First-principles data

## ordered RbMg0.5Zn0.5F3 (space group P4/mmm)
GGA-PBEsol results
static dielectric constant ε0: 7

## tetragonal PbTiO3 (space group P4mm), +2.4% uniaxial strain along [110], other dimensions held
GGA-PBEsol results
static dielectric constant ε0: 96
experiment: unstrained PbTiO3 (P4mm): static permittivity 190 (298 K)

## orthorhombic CaCl2 (space group Pnnm)
GGA-PBEsol results
static dielectric constant ε0: 7
experiment: static permittivity 10.5 (deformed rutile)

## CaPbF4 (space group R-3m), +1% (0001) biaxial strain
GGA-PBEsol results
static dielectric constant ε0: 16

## ordered Sc0.25Ga0.25Al0.5N (space group Pm), -1.6% (001) biaxial strain
GGA-PBE results
static dielectric constant ε0: 11

## BAlN2 (space group P3m1)
GGA-PBE results
static dielectric constant ε0: 10

## Li2HfF6 (space group P-31m)
GGA-PBEsol results
static dielectric constant ε0: 9

## Ba2TiSnO6 (space group Fm-3m), +2.4% biaxial strain in the (001) plane
GGA-PBEsol results
remark: doubtful
static dielectric constant ε0: 49

## 2H-WSe2, -0.5% (0001) biaxial strain
LDA results
static dielectric constant ε0: 13
experiment: unstrained WSe2 (P63/mmc): static permittivity 16 (in the basal plane)

## CSiO4 (space group I-4)
GGA-PBE results
static dielectric constant ε0: 5

## 4H-SiC, +0.75% (0001) biaxial strain
GGA-PBE results
static dielectric constant ε0: 11
experiment: unstrained SiC (4H, P63mc): static permittivity 9.66 (300 K)

## CrO3 (space group Ama2), -0.75% uniaxial strain along [001]
PBE+D3(BJ) results
static dielectric constant ε0: 7

## defect chalcopyrite HgGa2S4 (space group I-4), +1% biaxial strain in the (001) plane
GGA-PBEsol results
static dielectric constant ε0: 12

## ordered YSc0.5In0.5N2 (space group Cm), +2% (001) biaxial strain
r²SCAN results
static dielectric constant ε0: 74

## B1 NaBr, uniaxial strain ε = +2% along [001]
GGA-PBE results
static dielectric constant ε0: 7
experiment: unstrained NaBr (Fm-3m): static permittivity 6.4 (table mostly at 300 K)

## LaTiSbO6 (space group P312)
GGA-PBE results
static dielectric constant ε0: 25